Crystal  Symmetry  System  Functional  Remark  Result
CuAu-ordered Ga0.5Al0.5As  -  C(i), ordered phase of the alloy  hybrid DFT (HSE06)  a lower state may be missing; a charge may not be stable; this method missed its lab check on levels  zero-phonon line energy E_ZPL for capture of a hole by the defect with charge -1 1.22 eV; lattice reorganization energy λ (h⁺ capture, initial q = -1) 0.78 eV
zinc oxide  -  Mn(Zn)  hybrid DFT (HSE06)  this method missed its lab check on levels  ZPL (e⁻ capture at q = +1) 1.43 eV; dFC (electron capture, initial charge state +1) 1.29 eV; average phonon energy for electron capture in charge state +1 71 meV; lower bound on the electron–phonon coupling strength (Huang–Rhys S) for electron capture at defect charge +1 18.3; classical energy barrier to non-radiative electron capture by the defect in charge state +1 0.00 eV
GeSi3  P-4m2  Ni on Ge's site, an ordered alloy  r2SCAN with HSE06 band edges  this method missed its lab check on levels  zero-phonon line energy E_ZPL for capture of a hole by the defect with charge -1 0.68 eV; lattice reorganization energy λ (h⁺ capture, initial q = -1) 0.12 eV; mean phonon energy ħω for hole capture at q = -1 31 meV; lower bound on the Huang–Rhys factor S for hole capture in charge state -1 4.0; classical energy barrier for hole capture by multiphonon emission at charge -1 0.62 eV; 300 K emission peak width (FWHM) for capture of a VBM hole by the -1 charge state 0.20 eV
ordered Sc0.125Al0.875N  Cm  Mo(i), ordered phase of the alloy  r2SCAN with HSE06 band edges  a lower state may be missing; an unsure finite-size correction  zero-phonon line energy E_ZPL for capture of a hole by the defect with charge +1 2.77 eV; lattice reorganization energy λ (h⁺ capture, initial q = +1) 0.61 eV; mean phonon energy ħω for hole capture at q = +1 79 meV; lower bound on the Huang–Rhys factor S for hole capture in charge state +1 7.7; classical energy barrier for hole capture by multiphonon emission at charge +1 1.91 eV; 300 K emission peak width (FWHM) for capture of a VBM hole by the +1 charge state 0.54 eV
ordered Hf0.5Zr0.5O2  P-1  W(i), ordered phase of the alloy  r2SCAN with HSE06 band edges  a lower state may be missing  zero-phonon line energy E_ZPL for capture of a hole by the defect with charge +2 3.02 eV; lattice reorganization energy λ (h⁺ capture, initial q = +2) 0.80 eV; mean phonon energy ħω for hole capture at q = +2 61 meV; lower bound on the Huang–Rhys factor S for hole capture in charge state +2 13.1; classical energy barrier for hole capture by multiphonon emission at charge +2 1.53 eV; 300 K emission peak width (FWHM) for capture of a VBM hole by the +2 charge state 0.57 eV
gallium arsenide  -  Au(Ga)  r2SCAN with HSE06 band edges  -  zero-phonon line energy E_ZPL for capture of a hole by the defect with charge -2 0.88 eV; lattice reorganization energy λ (h⁺ capture, initial q = -2) 0.09 eV; 300 K emission peak width (FWHM) for capture of a VBM hole by the -2 charge state 0.16 eV
2H-WSe2  P63/mmc  Bi on W's site  r2SCAN+rVV10 with HSE06 band edges  a lower state may be missing; this method missed its lab check on levels  ZPL (e⁻ capture at q = 0) 0.96 eV; dFC (electron capture, initial charge state 0) 0.03 eV; PL FWHM (300 K, electron capture, initial charge 0) 0.09 eV
beta-silicon nitride  P6_3/m  Rh(Si)  DD-RSH-CAM  -  zero-phonon line energy E_ZPL for capture of a hole by the defect with charge -2 3.57 eV; lattice reorganization energy λ (h⁺ capture, initial q = -2) 0.82 eV; mean phonon energy ħω for hole capture at q = -2 101 meV; lower bound on the Huang–Rhys factor S for hole capture in charge state -2 8.1; classical energy barrier for hole capture by multiphonon emission at charge -2 2.29 eV; free-to-bound emission peak (radiative hole capture, initial q = -2) 2.75 eV
zinc selenide  -  Fe(Zn)  hybrid DFT (HSE06)  this method missed its lab check on levels  ZPL (e⁻ capture at q = +1) 2.12 eV; dFC (electron capture, initial charge state +1) 0.25 eV; average phonon energy for electron capture in charge state +1 25 meV; lower bound on the electron–phonon coupling strength (Huang–Rhys S) for electron capture at defect charge +1 9.8; classical energy barrier to non-radiative electron capture by the defect in charge state +1 3.51 eV; peak emission energy Eem for electron capture at charge +1 (if radiative) 1.87 eV
3C-SiC  F-43m  Sc on Si's site  r2SCAN with HSE06 band edges + a polaron self-interaction correction  this method missed its lab check on levels  ZPL (e⁻ capture at q = 0) 1.54 eV; dFC (electron capture, initial charge state 0) 0.38 eV; average phonon energy for electron capture in charge state 0 78 meV; lower bound on the electron–phonon coupling strength (Huang–Rhys S) for electron capture at defect charge 0 4.9; classical energy barrier to non-radiative electron capture by the defect in charge state 0 0.89 eV; PL FWHM (300 K, electron capture, initial charge 0) 0.42 eV
2H-molybdenum diselenide  -  Re(Mo)  r2SCAN+rVV10 with HSE06 band edges  -  zero-phonon line energy E_ZPL for capture of a hole by the defect with charge 0 1.05 eV; lattice reorganization energy λ (h⁺ capture, initial q = 0) 0.19 eV; mean phonon energy ħω for hole capture at q = 0 19 meV; lower bound on the Huang–Rhys factor S for hole capture in charge state 0 9.8; classical energy barrier for hole capture by multiphonon emission at charge 0 1.01 eV; 300 K emission peak width (FWHM) for capture of a VBM hole by the 0 charge state 0.24 eV
ferroelectric LiTaO3  R3c  Ge on Ta's site  r2SCAN with HSE06 band edges  a charge may not be stable; this method missed its lab check on levels  ZPL (e⁻ capture at q = 0) 4.35 eV; dFC (electron capture, initial charge state 0) 1.09 eV; average phonon energy for electron capture in charge state 0 60 meV; lower bound on the electron–phonon coupling strength (Huang–Rhys S) for electron capture at defect charge 0 18.1; classical energy barrier to non-radiative electron capture by the defect in charge state 0 2.44 eV; PL FWHM (300 K, electron capture, initial charge 0) 0.66 eV
3R-molybdenum disulfide  R3m  Hf(Mo)  DD-RSH-CAM  -  ZPL (e⁻ capture at q = -1) 0.80 eV; dFC (electron capture, initial charge state -1) 0.03 eV; peak emission energy Eem for electron capture at charge -1 (if radiative) 0.77 eV; PL FWHM (300 K, electron capture, initial charge -1) 0.08 eV
anatase titanium dioxide  I4_1/amd  vanadium incorporated on the titanium sublattice  hybrid DFT (HSE06)  this method missed its lab check on levels  zero-phonon line energy E_ZPL for capture of a hole by the defect with charge 0 2.09 eV; lattice reorganization energy λ (h⁺ capture, initial q = 0) 0.91 eV; mean phonon energy ħω for hole capture at q = 0 88 meV; lower bound on the Huang–Rhys factor S for hole capture in charge state 0 10.4; classical energy barrier for hole capture by multiphonon emission at charge 0 0.38 eV; free-to-bound emission peak (radiative hole capture, initial q = 0) 1.18 eV
zinc-blende GeSi  -  Gd on Ge's site  hybrid DFT (HSE06)  not converged with the cell's size; a charge may not be stable; not checked against measurements  ZPL (e⁻ capture at q = 0) 0.78 eV; dFC (electron capture, initial charge state 0) 0.26 eV; average phonon energy for electron capture in charge state 0 23 meV; lower bound on the electron–phonon coupling strength (Huang–Rhys S) for electron capture at defect charge 0 11.3; classical energy barrier to non-radiative electron capture by the defect in charge state 0 0.27 eV; peak emission energy Eem for electron capture at charge 0 (if radiative) 0.53 eV
tetragonal PbTiO3  P4mm  interstitial Al  hybrid DFT (HSE06)  a lower state may be missing; this method missed its lab check on levels  zero-phonon line energy E_ZPL for capture of a hole by the defect with charge +2 2.50 eV; lattice reorganization energy λ (h⁺ capture, initial q = +2) 0.98 eV; mean phonon energy ħω for hole capture at q = +2 79 meV; lower bound on the Huang–Rhys factor S for hole capture in charge state +2 12.4; classical energy barrier for hole capture by multiphonon emission at charge +2 0.59 eV; free-to-bound emission peak (radiative hole capture, initial q = +2) 1.52 eV
rhombohedral barium titanate  R3m  Cu(Ti)  r2SCAN with HSE06 band edges  this method missed its lab check on levels  ZPL (e⁻ capture at q = -1) 2.37 eV; dFC (electron capture, initial charge state -1) 0.80 eV; average phonon energy for electron capture in charge state -1 74 meV; lower bound on the electron–phonon coupling strength (Huang–Rhys S) for electron capture at defect charge -1 10.8; classical energy barrier to non-radiative electron capture by the defect in charge state -1 0.76 eV; PL FWHM (300 K, electron capture, initial charge -1) 0.61 eV
cuprite (cuprous oxide)  -  Al(Cu)  hybrid DFT (HSE06)  -  zero-phonon line energy E_ZPL for capture of a hole by the defect with charge 0 1.17 eV; lattice reorganization energy λ (h⁺ capture, initial q = 0) 0.15 eV; mean phonon energy ħω for hole capture at q = 0 55 meV; classical energy barrier for hole capture by multiphonon emission at charge 0 1.67 eV; free-to-bound emission peak (radiative hole capture, initial q = 0) 1.02 eV; 300 K emission peak width (FWHM) for capture of a VBM hole by the 0 charge state 0.24 eV
gallium phosphide  -  Zr(Ga)  r2SCAN with HSE06 band edges  this method missed its lab check on levels  zero-phonon line energy E_ZPL for capture of a hole by the defect with charge 0 1.33 eV; lattice reorganization energy λ (h⁺ capture, initial q = 0) 0.11 eV; 300 K emission peak width (FWHM) for capture of a VBM hole by the 0 charge state 0.18 eV
α-Ga2O3  R-3c  interstitial Ta  r2SCAN with HSE06 band edges  a lower state may be missing; an unsure finite-size correction  zero-phonon line energy E_ZPL for capture of a hole by the defect with charge +3 3.12 eV; lattice reorganization energy λ (h⁺ capture, initial q = +3) 1.10 eV; mean phonon energy ħω for hole capture at q = +3 63 meV; lower bound on the Huang–Rhys factor S for hole capture in charge state +3 17.5; classical energy barrier for hole capture by multiphonon emission at charge +3 0.93 eV; 300 K emission peak width (FWHM) for capture of a VBM hole by the +3 charge state 0.68 eV
alpha-alumina  -  Mn(Al)  r2SCAN with HSE06 band edges  this method missed its lab check on levels  zero-phonon line energy E_ZPL for capture of a hole by the defect with charge -1 4.26 eV; lattice reorganization energy λ (h⁺ capture, initial q = -1) 1.46 eV; mean phonon energy ħω for hole capture at q = -1 72 meV; lower bound on the Huang–Rhys factor S for hole capture in charge state -1 20.2; classical energy barrier for hole capture by multiphonon emission at charge -1 1.33 eV; 300 K emission peak width (FWHM) for capture of a VBM hole by the -1 charge state 0.81 eV
B-tantalum pentoxide  -  As(Ta)  r2SCAN with HSE06 band edges  -  zero-phonon line energy E_ZPL for capture of a hole by the defect with charge -2 2.61 eV; lattice reorganization energy λ (h⁺ capture, initial q = -2) 0.86 eV; mean phonon energy ħω for hole capture at q = -2 78 meV; lower bound on the Huang–Rhys factor S for hole capture in charge state -2 11.1; classical energy barrier for hole capture by multiphonon emission at charge -2 0.88 eV; 300 K emission peak width (FWHM) for capture of a VBM hole by the -2 charge state 0.64 eV
ferroelectric lithium niobate  R3c  Cr(Li)  hybrid DFT (HSE06)  this method missed its lab check on levels  ZPL (e⁻ capture at q = +3) 3.77 eV; dFC (electron capture, initial charge state +3) 1.14 eV; average phonon energy for electron capture in charge state +3 78 meV; lower bound on the electron–phonon coupling strength (Huang–Rhys S) for electron capture at defect charge +3 14.6; classical energy barrier to non-radiative electron capture by the defect in charge state +3 1.51 eV; peak emission energy Eem for electron capture at charge +3 (if radiative) 2.63 eV
boron nitride  F-43m  Ru(B)  DD-RSH-CAM  -  zero-phonon line energy E_ZPL for capture of a hole by the defect with charge 0 3.72 eV; lattice reorganization energy λ (h⁺ capture, initial q = 0) 0.64 eV; mean phonon energy ħω for hole capture at q = 0 117 meV; lower bound on the Huang–Rhys factor S for hole capture in charge state 0 5.5; classical energy barrier for hole capture by multiphonon emission at charge 0 3.70 eV; free-to-bound emission peak (radiative hole capture, initial q = 0) 3.08 eV